Compound & System & Method & Remark & Electronic energy of TS2 (Si–Si bond cleavage) relative to separated reactants [kJ mol⁻¹] \\
\hline
Si–Si bond rupture in aqueous medium with OH⁻ as the etching species (silicon represented by the cluster SiH(SiH$_{3}$)$_{2}$–SiH$_{3}$) & 3 extra explicit H2O, [etchant] = 1 M, associative pathway & ωB97M-V/SMD//B3LYP-D4 & this method missed its lab check & -7.0 \\